Simulation summary

cubic diindium trioxide, silver on the indium site (Ag_In), In site, CN = 6 (O), d_avg = 2.18 Å, M = 0 μB (q = +2), 1 μB (q = +1) / r2SCAN (remark: the carrier changes its orbital on the way; such barriers missed their lab check, and real ones can be far lower) / Marcus capture barrier (electron capture at charge +2): 0.31 eV
zinc-blende ZnSe (F-43m), Ag on Zn's site, net spin 1 μB at charge 0 and 0 μB at charge -1 / r2SCAN (remark: such barriers missed their lab check, and real ones can be far lower) / Marcus capture barrier (hole capture at charge -1): 0.07 eV
o-hafnium(IV) oxide (Pca2₁), nitrogen on the oxygen site (N_O), O site, CN = 4 (Hf), d_avg = 2.18 Å, M = 0 μB (q = +7), 1 μB (q = +6) / DD-r2SCAN (remark: it has rearranged away from the named sites; a lower electronic state was found; one charge is never the lowest (negative U); an unsure charge correction; the carrier changes its orbital on the way; one vibration describes it poorly; a lower structure may be missing; such barriers missed their lab check, and real ones can be far lower) / Marcus capture barrier (electron capture at charge +7): 0.26 eV / classical capture barrier from the configuration-coordinate curves (hole capture at charge +6): 0.34 eV / Marcus capture barrier (hole capture at charge +6): 0.24 eV
rutile tin(IV) oxide, carbon on the oxygen site (C_O), overall spin moment 0 μB when the defect charge is +6, 1 μB when it is +5 / r2SCAN (remark: it has rearranged away from the named sites; the same atoms are lower as another defect; one charge is never the lowest (negative U); an unsure charge correction; from an extrapolated curve; such barriers missed their lab check, and real ones can be far lower) / Marcus capture barrier (electron capture at charge +6): 0.20 eV / Marcus capture barrier (hole capture at charge +5): 0.04 eV
wurtzite aluminium nitride, defect pair of hydrogen at an interstitial site and magnesium on the aluminum site (Hᵢ–Mg_Al), total magnetic moment 0 μB for q = 0 and 1 μB for q = -1, metastable configuration at q = -1 / r2SCAN (remark: one charge is never the lowest (negative U); one vibration describes it poorly; other motions may carry the capture; from an extrapolated curve; such barriers missed their lab check, and real ones can be far lower) / Marcus capture barrier (hole capture at charge -1): 0.22 eV
Cu2O (Pn-3m), interstitial H, net spin 1 μB at charge 0 and 0 μB at charge -1, in a metastable form at charge 0 / DD-r2SCAN (remark: one vibration describes it poorly; from an extrapolated curve; such barriers missed their lab check, and real ones can be far lower) / Marcus capture barrier (electron capture at charge 0): 0.61 eV / classical capture barrier from the configuration-coordinate curves (hole capture at charge -1): 1.79 eV / Marcus capture barrier (hole capture at charge -1): 0.45 eV
cubic Y2O3 (Ia-3), vacancy of Y, on the Y site with 6 O neighbours at a mean 2.28 Å, net spin 0 μB at charge -1 and 1 μB at charge -2, in a metastable form at charge -2 / DD-r2SCAN (remark: one charge is never the lowest (negative U); a lower electronic state was found; the carrier changes its orbital on the way; one vibration describes it poorly; such barriers missed their lab check, and real ones can be far lower) / Marcus capture barrier (electron capture at charge -1): 0.03 eV
alpha-aluminum(III) oxide, silver at an interstitial site (Agᵢ), overall spin moment 1 μB when the defect charge is +2, 0 μB when it is +1 / DD-r2SCAN (remark: the same atoms are lower as another defect; such barriers missed their lab check, and real ones can be far lower) / Marcus capture barrier (hole capture at charge +1): 0.38 eV
diamond cubic elemental silicon, cadmium substitutional (Cd_Si), overall spin moment 3 μB when the defect charge is +1, 2 μB when it is 0 / HISS (remark: the spin is unsure; the carrier changes its orbital on the way; such barriers missed their lab check, and real ones can be far lower) / Marcus capture barrier (electron capture at charge +1): 1.40 eV / Marcus capture barrier (hole capture at charge 0): 0.04 eV
indium gallium zinc oxide (P2/m), defect pair of tin on the indium site and nitrogen on the oxygen site (Sn_In–N_O), ordered-cation model, In site coordinated by 6 O at 2.19 Å on average and O site by 3 In and 1 Zn at 2.12 Å on average, total magnetization 2 μB (q = +2) and 1 μB (q = +1), q = +1 in a metastable geometry / DD-r2SCAN (remark: one charge is never the lowest (negative U); the pair isn't bound at some charges; such barriers missed their lab check, and real ones can be far lower) / Marcus capture barrier (electron capture at charge +2): 0.97 eV / Marcus capture barrier (hole capture at charge +1): 0.00 eV
anatase (titanium(IV) oxide), magnesium on the titanium site (Mg_Ti), overall spin moment 1 μB when the defect charge is -1, 0 μB when it is -2 / HISS (remark: one charge is never the lowest (negative U); the carrier changes its orbital on the way; the host also self-traps holes; such barriers missed their lab check, and real ones can be far lower) / Marcus capture barrier (hole capture at charge -2): 0.00 eV
4H-SiC (P63mc), C on Si's site next to F on C's site, on the hexagonal site of Si and the quasi-cubic site of C, net spin 0 μB at charge +1 and 1 μB at charge 0 / HSE06 (remark: may be a broken-symmetry spin state; other motions may carry the capture; the carrier changes its orbital on the way; one vibration describes it poorly; such barriers missed their lab check, and real ones can be far lower) / Marcus capture barrier (electron capture at charge +1): 0.08 eV